Computed values

In₂Ga₅Sb₇ [#119], point defect Zn_{Ga} (site 1 of 3), 1 in 10 by DFT-PBEsol -> substitution energy 0.40 eV
stibnite (Sb₂S₃), point defect Ta_{Sb} (5-fold site), 1 in 16 by DFT-HSE06 (remark: doubtful: it includes the strain energy of another functional's geometry) -> substitution energy -0.31 eV
Ga₃Al₅P₂As₆ [#160], point defect Be_{Al} (site 4 of 5), 1 in 15 by DFT-PBEsol -> substitution energy 1.08 eV
α-Ti₃AlC₂, point defect Pt_{Al}, 1 in 8 by PET-MAD-S 1.6 (machine-learned potential) -> substitution energy -0.60 eV
Sc₄AsSbBi₂ [#10], point defect P_{Bi} (site 1 of 2), 1 in 8 by DFT-r2SCAN -> substitution energy -0.92 eV
Mg₂C₃ [#12], point defect B_{C} (5-fold site), 1 in 36 by PET-OMAD-S+D3(BJ) (machine-learned potential) -> substitution energy 1.07 eV
ScZrSnC [#187], point defect N_{C}, 1 in 8 by DFT-HSE06 -> substitution energy -1.98 eV
beta-Ga₂Se₃ [#9], point defect I_{Se} (site 2 of 3), 1 in 30 by r2SCAN+D3(BJ)+SOC (remark: doubtful: it includes the strain energy of another functional's geometry) -> substitution energy 1.82 eV
Ta₂NbSi₃C₆ [#156], point defect N_{C} (site 6 of 6), 1 in 24 by DFT-PBEsol -> substitution energy -1.51 eV
PbTe₃ [#129], point defect Al_{Pb}, 1 in 8 by DFT-r2SCAN -> substitution energy 0.12 eV
MnAu₂ [#62], point defect Mo_{Mn}, 1 in 8 by DFT-HSE06 (remark: doubtful: it includes the strain energy of another functional's geometry) -> substitution energy 2.21 eV
FrAt [#221], point defect Br_{At}, 1 in 16 by DFT-PBEsol -> substitution energy -0.60 eV
Pd₆Cu₂Ge [#12], point defect Bi_{Ge}, 1 in 4 by DFT-r2SCAN -> substitution energy 1.04 eV
MgZnGaAl₂ [#107], point defect Hg_{Al}, 1 in 10 by N12 -> substitution energy 0.50 eV
PbSe₂ [#140], point defect As_{Se}, 1 in 16 by vdW-DF3-opt2 (remark: doubtful) -> substitution energy 0.71 eV
Sr3Ni4Cu4 [I-42m], Ca substituting for Sr, 1 in 9 by r2SCAN+rVV10 -> substitution energy -0.12 eV